DFT results

barium iridium oxide (Ba6IrO2) [C2/c, no. 15]
functional: r2SCAN
density: 4.36 g/cm³
energy above competing phases: 57 meV/atom
cohesive energy: 4.06 eV/atom
states at Fermi level: 0.48 per eV per atom

Mg2Sn2As3P [C2, no. 5]
functional: r2SCAN, without spin-orbit coupling, over all directions
mean electron effective mass: 0.12 electron masses

manganese copper antimonide (MnCuSb2) [P-3m1, no. 164], (02-21)-oriented surface
functional: r2SCAN
work function: 4.42 eV

thallium copper selenide (TlCu2Se3) [C2/m, no. 12]
functional: HSE06
net magnetic moment: 0.00 μB per atom

kotulskite (PdTe) [P63/mmc, no. 194], (20-21)-oriented surface
functional: r2SCAN
surface energy: 0.47 J/m²

CdGa4As4S [R3m, no. 160], temperature: 300, grain: 20
functional: Boltzmann equation in PBEsol
mean lattice thermal conductivity at 300 K by the Boltzmann equation in PBEsol: 14.77 W/(m K)
lattice thermal conductivity in its worst direction at 300 K by the Boltzmann equation in PBEsol: 9.95 W/(m K)
ratio of the best direction's lattice thermal conductivity to the worst's at 300 K by the Boltzmann equation in PBEsol: 1.73
mean width of the phonons, as a share of their frequency, at 300 K by the Boltzmann equation in PBEsol: 0.83 %
share of the lattice thermal conductivity that is tunnelling between modes at 300 K by the Boltzmann equation in PBEsol: 0.75 %
mean lattice thermal conductivity in grains of 20 nm at 300 K by the Boltzmann equation in PBEsol: 3.41 W/(m K)

As4Se3S3 [P21/m]
functional: r2SCAN+rVV10
volume: 23.6 Å³ per atom

In3Te2 [P-3m1]
functional: r2SCAN+rVV10
plasma frequency along a: 3.24 eV
plasma frequency along b: 3.24 eV
plasma frequency along c: 3.16 eV
highest plasma frequency of any direction: 3.24 eV